Simulation summary

Calculations on orthorhombic PdNiGaAs(010) [Pmn2$_1$, #31] (16.9 Å thick film) with DFT (PBEsol) yield a mean density of states in a window of roughly ±0.2 eV centred on E$_F$ of 0.459 states/eV per atom.

With PBE+D3(BJ), we obtain for trigonal In$_3$Ga$_9$Te$_2$SeS$_9$ [P31m, #157] a theoretical largest gap near E$_F$ of 0.838 eV and a theoretical HOMO-LUMO gap of 0.838 eV.

With DFT (PBE), we obtain for a neutral Cu interstitial in Lu2TaNbO8 [P2] (24-atom cell, from the pure elements) a defect formation enthalpy ΔH$_f$ of 4.10 eV.

With DFT-LDA, we obtain for the V$_\text{Al}$[0] defect in zinc-blende AlP [F-43m, #216] (54-atom host supercell) (remark: doubtful: the moment doesn't fit the electron count, so bands are partly filled on this k-mesh) a total spin magnetic moment of the cell of 1.25 μ_B and a largest single-site spin moment (m$_{max}$) of 0.226 μ_B.